First-principles data

Compound & Space group & Theory & Relative weight of the Rashba component in the HSE06 conduction-band-edge spin texture [%] \\
\hline
Zn2PN3 & Cmc21 & HSE06 with spin-orbit coupling & 0.00 \\